First-principles data

compound & system & theory & remark & quadrupole coupling C_Q of ⁶⁷Zn [MHz] \\
\hline
amorphous InGaZnO$_4$ cooled from the melt at 3 K/ps & Zn atom (bonded to 4 O; 3.59 Å from the defect) at interstitial H (charge -1; as H on metal; nearest metals Zn at 1.6 Å, Ga at 2.0 Å, Zn at 2.2 Å, Zn at 2.8 Å and Ga at 2.9 Å) & HSE06 on r2SCAN geometries & such values missed their lab check; a learned potential made the glass; usually not the lowest form at this charge & -18.2 \\